DFT results

r²SCAN run on non-crystalline InGaZnO4, O atom (bonded to 3 In, 1 Ga and 1 Zn; 2.75 Å from the defect) at interstitial H (charge -1; as a hydroxyl; nearest metals Zn at 2.5 Å, Zn at 2.6 Å, In at 2.6 Å, In at 2.8 Å and Ga at 2.9 Å) (remark: such values missed their lab check; a learned potential made the glass; metals trap two of the electrons, and in HSE06 such forms are almost never as stable as charge +1; includes a lasting rearrangement of the glass; the sign means little, as η is near 1) finished: quadrupole coupling C_Q of ¹⁷O = -1.86 MHz, field-gradient asymmetry η = 0.90